Simulation summary

crystal & space group & case & method & enthalpy of solution of Cu [eV] & enthalpy of solution of Cu at saturation [eV] & Cu solute misfit volume ΔV [Å^3] & solution enthalpy difference (at saturation minus from the element) [eV] \\
\hline
Ti5CN4 & I4/m, #87 & Cu in dilute solid solution & r2SCAN & 2.56 & 2.56 & 0.9 & 0.00 \\
Ti2BC & C2/m, #12 & Cu in dilute solid solution & r2SCAN & 2.27 & 2.37 & 10.4 & 0.10 \\
ZrNbC2 & R-3m, #166 & Cu in dilute solid solution & r2SCAN & 2.72 & 2.72 & 9.0 & 0.00 \\
Hf2Zr2NbC4N & C2/m, #12 & Cu in dilute solid solution & r2SCAN & 3.06 & 3.06 & -1.1 & 0.00 \\